Formula  Space group  Case  Method  Remark  Result
stannite-type copper zinc tin sulfide  -  neutral vacancy on the S sublattice, 32-atom cell  HSEsol  -  calculated largest energy gap near the Fermi level 1.017 eV; calculated energy separation between the highest filled and lowest empty states 1.017 eV
ZrTe₂ (zirconium(IV) telluride)  P3̄m1, no. 164  2D slab, 3 layers  PBE+D3(BJ)  -  near-Fermi-level density of states (DOS, window half-width ≈ 0.2 eV) 0.326 states/eV per atom
NbScB₂  Pmc2₁, no. 26  neutral Sc antisite on the Nb site, 32-atom cell, from the pure elements  GGA-PBEsol  doubtful: it includes the strain energy of another functional's geometry  E_f 0.43 eV
FeMnV₂  P4/mmm, no. 123  -  MACE-MPA-0 (machine-learned potential)  -  average volume per atom 11.8 A^3/atom
ordered Ge₀.₅Si₀.₅O₂ (010) surface  Pmn2₁, no. 31  17.3 Å film  r²SCAN  -  calculated energy gap 3.77 eV
MnSe (manganese(II) selenide)  R3̄m, no. 166  neutral native Mn interstitial, 28-atom cell  PBEsol+U  -  cell spin magnetic moment 3 μ_B; maximum site-projected spin moment 4.504 μ_B
8H-zinc(II) sulfide  -  Sb substituting for S (site 4 of 4), 12.5% Sb  GGA-PBE  -  calculated energy separation between the highest filled and lowest empty states 0.000 eV
ordered Cd₀.₂₅Zn₀.₇₅O (010) surface  Cm, no. 8  8.3 Å film  GGA-PBEsol  -  E_surf 0.89 J m⁻²